Computed values

an isolated pair of neutral In and Re atoms, lowest electronic state found, head-on collision, by centre-of-mass energy by scalar-relativistic ωB97M-V (remark: not checked against measurements) → distance of closest approach at 300 eV 0.984 Å, distance of closest approach at 1000 eV 0.741 Å, distance of closest approach at 3000 eV 0.546 Å
isolated system of one neutral cesium atom and one neutral lead atom, lowest-lying state found, central collision (b = 0), energy in the centre-of-mass frame by scalar-relativistic PBE0 (remark: not checked against measurements) → distance of closest approach at 300 eV 1.063 Å, distance of closest approach at 1000 eV 0.794 Å, distance of closest approach at 3000 eV 0.581 Å
isolated system of one neutral magnesium atom and one neutral platinum atom, lowest-lying state found, central collision (b = 0), energy in the centre-of-mass frame by scalar-relativistic r2SCAN (remark: not checked against measurements) → distance of closest approach at 300 eV 0.782 Å, distance of closest approach at 1000 eV 0.552 Å, distance of closest approach at 3000 eV 0.3825 Å
isolated system of one neutral iodine atom and one neutral rhenium atom, lowest-lying state found, central collision (b = 0), energy in the centre-of-mass frame by scalar-relativistic r2SCAN (remark: not checked against measurements; lacks spin-orbit coupling, which matters here) → distance of closest approach at 1 eV 2.033 Å, distance of closest approach at 3 eV 1.946 Å, distance of closest approach at 10 eV 1.778 Å, distance of closest approach at 30 eV 1.558 Å, distance of closest approach at 100 eV 1.273 Å
isolated system of one neutral carbon atom and one neutral molybdenum atom, lowest-lying state found, central collision (b = 0), energy in the centre-of-mass frame by scalar-relativistic MP2 (remark: not checked against measurements) → distance of closest approach at 1000 eV 0.4004 Å, distance of closest approach at 3000 eV 0.2564 Å
an isolated pair of neutral K and Pd atoms, lowest electronic state found, head-on collision, by centre-of-mass energy by scalar-relativistic PBE0 (remark: not checked against measurements) → distance of closest approach at 1 eV 1.883 Å, distance of closest approach at 3 eV 1.740 Å, distance of closest approach at 10 eV 1.527 Å, distance of closest approach at 30 eV 1.300 Å, distance of closest approach at 100 eV 1.032 Å, distance of closest approach at 300 eV 0.806 Å
an isolated pair of neutral V and Re atoms, lowest electronic state found, head-on collision, by centre-of-mass energy by scalar-relativistic ωB97M-V (remark: not checked against measurements; lacks spin-orbit coupling, which matters here) → distance of closest approach at 1 eV 1.600 Å, distance of closest approach at 3 eV 1.528 Å, distance of closest approach at 10 eV 1.402 Å, distance of closest approach at 30 eV 1.246 Å, distance of closest approach at 100 eV 1.038 Å
an isolated pair of neutral Ba atoms, lowest electronic state found, head-on collision, by centre-of-mass energy by scalar-relativistic CCSD(T) (remark: not checked against measurements) → distance of closest approach at 3 eV 2.526 Å, distance of closest approach at 10 eV 2.124 Å, distance of closest approach at 30 eV 1.776 Å, distance of closest approach at 100 eV 1.398 Å, distance of closest approach at 300 eV 1.053 Å
isolated system of one neutral cobalt atom and one neutral iridium atom, lowest-lying state found, central collision (b = 0), energy in the centre-of-mass frame by scalar-relativistic CCSD(T) (remark: not checked against measurements; lacks spin-orbit coupling, which matters here) → distance of closest approach at 30 eV 1.299 Å, distance of closest approach at 100 eV 1.067 Å
an isolated pair of neutral Pd and Os atoms, lowest electronic state found, head-on collision, by centre-of-mass energy by scalar-relativistic MP2 (remark: not checked against measurements; lacks spin-orbit coupling, which matters here) → distance of closest approach at 30 eV 1.427 Å, distance of closest approach at 100 eV 1.185 Å
isolated system of one neutral silver atom and one neutral tungsten atom, lowest-lying state found, central collision (b = 0), energy in the centre-of-mass frame by scalar-relativistic ωB97M-V (remark: not checked against measurements; lacks spin-orbit coupling, which matters here) → distance of closest approach at 1 eV 2.061 Å, distance of closest approach at 3 eV 1.936 Å, distance of closest approach at 10 eV 1.717 Å, distance of closest approach at 30 eV 1.473 Å, distance of closest approach at 100 eV 1.198 Å
an isolated pair of neutral Mg and La atoms, lowest electronic state found, head-on collision, by centre-of-mass energy by scalar-relativistic CCSD(T) (remark: not checked against measurements) → distance of closest approach at 3000 eV 0.3627 Å
an isolated pair of neutral C and O atoms, lowest electronic state found, head-on collision, by centre-of-mass energy by scalar-relativistic ωB97M-V (remark: not checked against measurements) → distance of closest approach at 1 eV 0.823 Å, distance of closest approach at 3 eV 0.807 Å, distance of closest approach at 10 eV 0.761 Å, distance of closest approach at 30 eV 0.679 Å, distance of closest approach at 100 eV 0.542 Å, distance of closest approach at 300 eV 0.3825 Å
isolated system of one neutral ruthenium atom and one neutral iridium atom, lowest-lying state found, central collision (b = 0), energy in the centre-of-mass frame by scalar-relativistic PBE0 (remark: not checked against measurements; lacks spin-orbit coupling, which matters here) → distance of closest approach at 1 eV 1.754 Å, distance of closest approach at 3 eV 1.687 Å, distance of closest approach at 10 eV 1.554 Å, distance of closest approach at 30 eV 1.387 Å, distance of closest approach at 100 eV 1.169 Å
an isolated pair of neutral Rb and In atoms, lowest electronic state found, head-on collision, by centre-of-mass energy by scalar-relativistic Hartree-Fock (remark: not checked against measurements) → distance of closest approach at 1 eV 2.676 Å, distance of closest approach at 3 eV 2.310 Å, distance of closest approach at 10 eV 1.896 Å, distance of closest approach at 30 eV 1.546 Å, distance of closest approach at 100 eV 1.199 Å, distance of closest approach at 300 eV 0.932 Å
an isolated pair of neutral Ge and Y atoms, lowest electronic state found, head-on collision, by centre-of-mass energy by scalar-relativistic LDA (remark: not checked against measurements) → distance of closest approach at 1 eV 1.870 Å, distance of closest approach at 3 eV 1.781 Å, distance of closest approach at 10 eV 1.597 Å, distance of closest approach at 30 eV 1.369 Å, distance of closest approach at 100 eV 1.090 Å, distance of closest approach at 300 eV 0.837 Å